Computed values

CaF4O4P2 (space group C2/c) by r²SCAN → formation energy -2.93 eV per atom